* tungsten molybdenum sulfide WMo2S6 (Cm, no. 8), under uniaxial strain of -1.5% in the [010] direction: PBE+D3(BJ) lattice constant a 12.19 Å, lattice constant b 3.107 Å, lattice constant c 9.450 Å, density 6.134 g/cm³, mean distance to the nearest neighbour 2.394 Å, shortest distance from Mo to its first shell of neighbours 2.391 Å